Simulation summary

Calculations on SeAsPO6F2 [P3] with rVV10 yield an E_form of -1.50 eV/atom.

With LDA, we obtain for La2W4SiGe3C2 [I4mm] (remark: doubtful: it includes the strain energy of another functional's geometry) an E_form of -0.38 eV/atom.